Q: What does r2SCAN+rVV10 give for the (111) surface of Cu2Te3 [C2/m]?
A: The work function Φ is 4.8 eV.

Q: What does r2SCAN+rVV10 give for a (0 0 1) slab of Ba6Pt2Se [#12]?
A: The work function Φ is 2.8 eV.